Within B3LYP-D4/C-PCM, the third transition state of Ga-As bond oxidation in a Ga(OH)2(H2O)-AsH2 cluster representing GaAs, by H2O2 in water (1 further explicit water, etchant at 1 mol/L, multistep oxidation; at this point: As-O forms, Ga-As breaks, O-O breaks and H transfer) is found to have an internuclear distance of the scissile Ga–As bond to the leaving group of 2.957 angstrom and an imag. freq. (abs. value) of 550 cm^-1.